DFT results

Formula; Symmetry; System; experiment; Theory; Calculated smallest direct gap [eV]
ScInAl2N4; No. 156; ε_biax = -2.25% in the (11-20) plane, all other strains zero; -; DFT-HSE06; 2.869
defect chalcopyrite mercury thiogallate; No. 82; +0.5% biaxial strain parallel to (001); unstrained HgGa2S4 (I-4): smallest direct gap = 2.85 eV (single crystal, 300 K, approximate, onset of direct transitions, Schottky barrier photosensitivity spectrum); HSE06@PBE; 2.668
MoSeTe; No. 186; -; -; DFT (LDA); 1.229
HfZrTi2O8; Pm; -; -; DFT-HSE06; 4.571